Computed values

Calculations on gaseous AlMe2(AsH3) (name: (arsine)dimethylaluminium) with PBE0-D3(BJ)//ωB97X-D3(BJ) (remark: not checked against measurements) yield a vertical ionisation energy (VIE) of 6.16 eV, an AIE of 5.34 eV, an electron affinity (vertical) of 0.29 eV, an adiabatic electron affinity of 0.68 eV and a first VDE of the corresponding monoanion of 0.94 eV.